Computed values

compound & symmetry & system & theory & remark & result \\
\hline
YGaI4 & C2/m & - & r2SCAN+rVV10 & - & K$_0$ 13 GPa \\
tetragonal ZrTa$_2$Fe$_3$ & P4/mmm, No. 123 & - & r²SCAN & - & atomic volume 15 Å3/atom \\
trigonal HfSeTe & P$\bar{3}$m1, No. 164 & nanosheet, 3-layer slab & rev-vdW-DF2 & doubtful & WF 4.9 eV \\
AgGaSSe & I212121 & Sb substituting for Se, 10% Sb & HSE & - & calculated energy separation between the highest filled and lowest empty states 0.796 eV; net μ$_{spin}$ per cell 1 μ_B; largest local spin magnetic moment μ$_{spin}$ 0.397 μ_B \\
monoclinic Ti$_2$TaW$_2$Mo$_4$ & C2/m, No. 12 & (100) surface plane, 19.1 Å thick film & r2SCAN+SOC & - & WF 4.2 eV \\
Mo6CdS8 & R-3 & - & GGA-PBEsol & - & DOS within ~0.4 eV of E$_F$ 0.471 states/eV per atom \\
Zr4NbN5 & R-3m & neutral N vacancy (site 3 of 3), 30-atom cell & HSE & - & DOS within ~0.4 eV of E$_F$ 0.288 states/eV per atom \\
orthorhombic BaSrGe$_2$ & Pmc2$_1$, No. 26 & - & GGA-PBEsol & - & DOS within ~0.4 eV of E$_F$ 0.450 states/eV per atom \\
Sr3SSe2 & P-3m1 & (11-20) surface, 8.7 Å film & r²SCAN & - & calculated bandgap 2.6 eV \\
monoclinic MgPbSe$_2$ & C2/m, No. 12 & - & MS1 & - & calculated bandgap 1.2 eV \\
Ca2GaAl2 & C2/m & (010) surface, 8.9 Å film & GGA-PBEsol & - & specific surface energy 1.0 J/m² \\
monoclinic Fe$_5$Co$_3$B$_8$ & Cm, No. 8 & Mn atom occupying a Fe lattice site (MnFe) (site 2 of 4), 1-in-10 replacement & GGA-PBEsol & - & lattice parameter along the a axis 10.42 Å; b lattice parameter 6.000 Å; c 3.924 Å; average distance from the impurity site to the 7 nearest atoms 2.129 Å; ΔV$_{atom}$/V$_{atom}$ 0.338 % \\
triclinic Ti$_6$Cr$_2$C$_3$N$_5$ & P1, No. 1 & - & vdW-DF2 & - & DOS within ~0.4 eV of E$_F$ 0.341 states/eV per atom; electron spin polarization in an energy window around E$_F$ -13.92 %; largest local spin magnetic moment μ$_{spin}$ 2.018 μ_B \\
tetragonal Mg$_2$Au$_3$Bi & P4/mmm, No. 123 & - & r²SCAN & - & calculated bandgap 0.0 eV \\
Ti$_2$InN MAX phase & - & (10$\bar{1}$0) surface plane, 13.2 Å thick film & r²SCAN & - & specific surface energy 2.3 J/m² \\
orthorhombic Hf$_3$TiBi$_4$ & Pmmn, No. 59 & - & r2SCAN+D3(BJ)-ATM & - & DOS within ~0.4 eV of E$_F$ 0.719 states/eV per atom \\
orthorhombic Ti$_3$Nb$_3$Al$_{10}$ & Cmmm, No. 65 & neutral vacancy on the Ti sublattice (VTi) (next to 8 Al and 4 Ti), 32-atom host supercell, chemical potentials taken from the elemental phases & rMS-RPBEl & doubtful: it includes the strain energy of another functional's geometry & ΔE$_f$ 1.8 eV \\
monoclinic TeO$_3$ & C2/m, No. 12 & nanosheet, thickness 1 layer & r2SCAN+rVV10 & - & E$_{vac}$ − E$_{CBM}$ 6.2 eV \\
LaLuSc2O6 & Imm2 & - & GGA-PBEsol & - & calculated largest eigenvalue gap in the neighborhood of the Fermi level 3.817 eV; calculated energy separation between the highest filled and lowest empty states 3.817 eV \\
hexagonal Co$_5$Ni & P$\bar{6}$2m, No. 189 & (10$\bar{1}$0) surface plane, 7.4 Å thick film & r2SCAN+rVV10 & - & specific surface energy 2.9 J/m² \\
monoclinic ScNbO$_4$ & C2/c, No. 15 & (010) surface plane, 5.2 Å thick film & GAM & doubtful: the cells may differ in a second way, such as a distortion that only some of them made, so their differences needn't come from the stated change & E$_{vac}$ − E$_{CBM}$ 2.9 eV \\
tetragonal Ta$_3$Mo$_3$C$_4$ & P4mm, No. 99 & (110) surface plane, 4.4 Å thick film & HSE & - & WF 3.6 eV \\
orthorhombic MgSi$_2$O$_5$ & Cmcm, No. 63 & (001) surface plane, 19.2 Å thick film & HSE & - & calculated bandgap 5.3 eV \\
orthorhombic Hf$_3$AlP & Cmcm, No. 63 & - & WC & - & DOS within ~0.4 eV of E$_F$ 0.648 states/eV per atom \\